Calculated properties

HSE06 gives Rh_Ru in NaRuF6 in R-3 (on 1 of 4 sublattice sites) (remark: doubtful) a computed widest gap near the Fermi level of 2.169 eV. SevenNet-l3i5 (machine-learned potential) predicts that In_Ga in V4GaC2 in Cmcm (on 1 of 6 sublattice sites) has a substitution energy of 1.47 eV. PBEsol predicts that a (110) film of Sc2PtSn (about 9 Å thick (on the ordered crystal's own axes), with Zr for the outermost Sc) has a mean distance to the nearest neighbour of 2.795 Å, a height between the outermost atoms of 7.559 Å and a distance from a replaced site to the nearest atom of the rest of the film of 2.791 Å. B3LYP gives LiP in P21/c a computed widest gap near the Fermi level of 2.017 eV and a computed gap between filled and empty levels of 2.017 eV. HSE06 predicts that neutral Ir_i in Ir4Cu3O12 in Im-3 (relative to the pure elements, supercell of 38 atoms) (remark: doubtful: it includes the strain energy of another functional's geometry) has a formation energy of 2.55 eV. PBEsol predicts that the (001) surface of AuInTe2 in I-42m (6.9 Å film) has an electron affinity of 4.06 eV. r2SCAN+SOC predicts that La2WN4 in Fddd has a computed band gap of 1.85 eV. PBEsol predicts that Zr3TaS8 in R-3m has a computed band gap of 0.00 eV. PBEsol gives SrCaMgPSb in Cmc21 a volume of 27.8 Å³ per atom. MGGAC predicts that Ba_Sr in SrPdAgSi2 in I-4m2 (on 1 of 5 sublattice sites) has a density of states within about 0.4 eV of the Fermi level of 0.407 states/eV per atom. r2SCAN predicts that TiV5W6 in Immm has a computed band gap of 0.00 eV. r2SCAN+D4 predicts that Hg_Cu in CaCu2O4 in Pmna (on 1 of 8 sublattice sites) (remark: doubtful: it includes the strain energy of another functional's geometry) has a substitution energy of 2.07 eV.